Calculated properties

| compound | system | theory | remark | result |
|---|---|---|---|---|
| SiH3SiH2SiH2 adsorbate on the Si termination of CoSi2(111) with an existing CH2CHCH2 adlayer (6.3 CH2CHCH2 nm⁻²) | 1.12 nm² cell | rev-vdW-DF2 | the surface itself rearranges; the layer rearranges into a higher form than its reference, and a lower one may exist; an adsorbed state may be short-lived; the search may have missed a lower arrangement of the layer | q_Bader(ads) -0.03 e; adsorption-induced work function change 0.00 eV; highest unscaled harmonic adsorbate frequency ω_max 2239 1/cm |
| amorphous SiO2 with 4.1 OH per nm² | tetrakis(dimethylamido)hafnium adsorbed on a full inhibitor layer of butyltrihydroxysilane (bound by Si(nBu)(OH)3 + H* → SiC4H11O2* + H2O; 2.8 per nm²), less one molecule per cell,, 1.45 nm² cell | r2SCAN+rVV10 | not checked against measurements; a better pose may have been missed; one patch of a glass that a learned potential made; the slab has a lower form | adsorption energy of the intact molecule, negative when bound -1.12 eV |